Sc3GaO in Cmcm | MACE-MPA-0 (machine-learned potential) | heat of formation -1.6 eV/atom
TiTa4Nb5 in P4/mmm | HSE06 (remark: doubtful: it includes the strain energy of another functional's geometry) | heat of formation 0.0 eV/atom
Ag3AuSn2Te8Ti2 in C2 | PBEsol | heat of formation -0.2 eV/atom
MgHfO3 in R-3 | WC (remark: doubtful: it includes the strain energy of another functional's geometry) | heat of formation -3.3 eV/atom
Y3Co2 in P-3m1 | OFR2 (remark: doubtful: it includes the strain energy of another functional's geometry) | heat of formation 0.0 eV/atom
ScBi3S6 in P21/m | optPBE-vdW (remark: doubtful: it includes the strain energy of another functional's geometry) | heat of formation -0.8 eV/atom
Mg2Au9 in C2/m | PBEsol | heat of formation -0.3 eV/atom
Mo3S10Ta2 in Cm | r2SCAN+SOC (remark: doubtful: it includes the strain energy of another functional's geometry) | heat of formation -1.1 eV/atom
Au2F8Sb in C2/m | r2SCAN+D3(BJ) (remark: doubtful: it includes the strain energy of another functional's geometry) | heat of formation -1.7 eV/atom
AlCoNbNi in F-43m | LDA (remark: doubtful: it includes the strain energy of another functional's geometry) | heat of formation -0.4 eV/atom
As2Rh2Y in P4/nmm | PBEsol | heat of formation -0.9 eV/atom
As2Ba3Bi in P-62m | WC (remark: doubtful: it includes the strain energy of another functional's geometry) | heat of formation -1.0 eV/atom
silver aluminium diselenide in P4_2/m | SevenNet-l3i5 (machine-learned potential) | heat of formation -0.6 eV/atom
F5GaGe in C2/c | r2SCAN | heat of formation -2.6 eV/atom
BiPTi2 in P6_3/mmc | r2SCAN | heat of formation -0.9 eV/atom
NbSe4Te2Ti2 in C2/m | SevenNet-0 (machine-learned potential) (remark: doubtful: it includes the strain energy of another functional's geometry) | heat of formation -0.9 eV/atom
Se3TeW2 in P2/m | rVV10 | heat of formation -0.3 eV/atom
Y2Pt2Bi in P4/mbm | PET-OMAD-S (machine-learned potential) | heat of formation -1.1 eV/atom
Al2Co5Cu3 in Pm | LDA (remark: doubtful: it includes the strain energy of another functional's geometry) | heat of formation 0.1 eV/atom
B2CIr2La in I4/mmm | rev-vdW-DF2 (remark: doubtful: it includes the strain energy of another functional's geometry) | heat of formation -0.6 eV/atom
EuFSbZn in P4/nmm | PBEsol | heat of formation -1.7 eV/atom
Ba3Sr2Ca in Cmmm | PET-OMAD-S (machine-learned potential) | heat of formation 0.0 eV/atom
Cs2PdS2 in Cmc2_1 | PBEsol | heat of formation -0.9 eV/atom
BaO2Pb in Pmc2_1 | vdW-DF-C09 (remark: doubtful: it includes the strain energy of another functional's geometry) | heat of formation -2.1 eV/atom
Mg3RuRh2Sn3 in P-62m | r2SCAN | heat of formation -0.4 eV/atom
Sc2PtPdGa4 in Amm2 | PBEsol | heat of formation -0.9 eV/atom
TaMo5Mn2Ru4 in I4mm | r2SCAN+rVV10 (remark: doubtful: it includes the strain energy of another functional's geometry) | heat of formation 0.2 eV/atom
Ni7PtSi4 in I-42m | PET-OMat-S (machine-learned potential) | heat of formation -0.4 eV/atom
Cu2PdPt8 in C2/m | HSE06 (remark: doubtful: it includes the strain energy of another functional's geometry) | heat of formation -0.1 eV/atom
As4Ca3Pd2 in C2/m | rMS-RPBEl (remark: doubtful: it includes the strain energy of another functional's geometry) | heat of formation -0.9 eV/atom
Zn2SiO4-V in Imma | r2SCAN+rVV10 (remark: doubtful: it includes the strain energy of another functional's geometry) | heat of formation -2.2 eV/atom [experiment: Zn2SiO4 (R-3): formation enthalpy = -1636.7 kJ/mol (298 K)]
AlNaO6TaTi in R3 | N12 | heat of formation -2.6 eV/atom